| crystal | space group | method | remark | formation energy per atom [eV atom⁻¹] |
|---|---|---|---|---|
| TiNiGe | Pnma | DFT-PBEsol | - | -0.75 |
| monoclinic AlInCu2O4 | C2/m | vdW-DF-C09 | doubtful: it includes the strain energy of another functional's geometry | -1.66 |